Calculated properties

formula & symmetry & case & method & remark & result \\
\hline
β-Si3N4 & P63/m & Hf on Si's site next to interstitial O, charge -1, spin 1/2, about C1 symmetry, nucleus: N with 3 Si at 1.73 to 1.75 Å, 4.84 Å from the atom with the most spin & HSE06 & this charge is never the stable one & isotropic ¹⁴N hfcc 2.59 MHz; axial part b of the ¹⁴N hyperfine interaction (A∥ = a_iso + 2b) 1.21 MHz; CQ(¹⁴N) -2.38 MHz; electric field gradient asymmetry parameter 0.04; integrated spin magnetization in the atom's Voronoi volume 0.020 electrons; net s-electron spin within the atom's projector augmented-wave sphere 0.001 electrons \\
the gas-phase abstraction Al(CH3)3 + NH2 → Al(CH2)(CH3)2 + NH3 & - & - & ωB97M-V//ωB97X-D3(BJ) & this method missed its lab check on activation energies & ΔH‡(298 K) relative to separated reactants on the doublet surface -32.3 kJ mol⁻¹ \\